formula, space group, functional, volume per atom [Å³ per atom]
yttrium tantalum boride YTaB4, P6/mmm, GGA-PBEsol, 10.1
YLaCu, Cmcm, GGA-PBEsol, 26.1